## HfMoC (hafnium molybdenum carbide) [Fmmm, No. 69]
PBEsol results
B0: 248 GPa

## Y-Au-Zn compound Y₄AuZn [P4/mmm, No. 123]
PBEsol results
B0: 56 GPa

## Sr-Au compound Sr₂Au [Pnnm, No. 58]
PET-MAD-S 1.6 (machine-learned potential) results
B0: 22 GPa

## Ga2Se5 [I4/m]
SevenNet-0 (machine-learned potential) results
B0: 19 GPa

## Ta-Cr-Mn-Fe compound Ta₂CrMn₂Fe [C2/m, No. 12]
PBEsol results
B0: 251 GPa

## Lu₄PdPt₃P₄ (lutetium palladium platinum phosphide) [Fmm2, No. 42]
PBEsol results
B0: 139 GPa

## Cu₂ZnPbO₄ (copper zinc lead oxide) [C2/m, No. 12]
PBEsol results
B0: 114 GPa

## La-Au-Co compound LaAuCo₂ [R3m, No. 160]
PBEsol results
B0: 101 GPa

## Sr₂BN₂Cl [R-3m, No. 166]
PBEsol results
B0: 51 GPa

## Na₂CdSiSe₄ [I-42m, No. 121]
MACE-MPA-0 (machine-learned potential) results
B0: 26 GPa

## YScCu [P4/nmm]
MACE-MPA-0 (machine-learned potential) results
B0: 70 GPa

## NaBO₂ [Cc, No. 9]
MACE-MPA-0 (machine-learned potential) results
B0: 44 GPa

## MgHf2Au3 [P4/mmm]
PBEsol results
B0: 118 GPa

## Pd-Hf compound Pd₃Hf [Pm-3m, No. 221]
PET-OMAD-S (machine-learned potential) results
B0: 176 GPa

## Ta₃MoAsP₃ [Amm2, No. 38]
PET-OMAD-S (machine-learned potential) results
B0: 195 GPa

## Sr₂SCl₂ [R-3m, No. 166]
PET-OMat-S+D3(BJ) (machine-learned potential) results
B0: 24 GPa

## Li₃Nb₃Fe₂OsSn₃ [Imm2, No. 44]
MACE-MPA-0 (machine-learned potential) results
B0: 163 GPa

## Co-Pd compound CoPd₇ [Fm-3m, No. 225]
HSE06 results
B0: 168 GPa

## Hf4ZnGaC2 [P-6m2]
PBEsol results
B0: 141 GPa

## Pd-Ni compound Pd₂Ni [I4/mmm, No. 139]
EAM (force field) results
B0: 169 GPa

## Y₂ZrC₃ (yttrium zirconium carbide) [I4/mmm, No. 139]
MACE-MPA-0 (machine-learned potential) results
B0: 135 GPa

## ZnCd₅S₄Te₂ [P1, No. 1]
MACE-MPA-0 (machine-learned potential) results
B0: 45 GPa

## VPtO₄ (vanadium platinum oxide) [I4₁md, No. 109]
MACE-MPA-0 (machine-learned potential) results
remark: not the ground state
B0: 219 GPa

## In₂Ga₂SbAs₃ [C2, No. 5]
PET-MAD-S 1.6 (machine-learned potential) results
B0: 54 GPa